Calculated properties

## hexagonal zinc selenide
DFT (PBE) results
average electron effective mass: 0.09 m0
observed: ZnSe (F-43m): electron mass = 0.14 m_e (298 K)